Simulation summary

compound  symmetry  case  method  remark  density of states within about 0.2 eV of the Fermi level [states/eV per atom]
VMn  Pm-3m  (110) surface, 8.0 Å film  revPBE  doubtful  1.020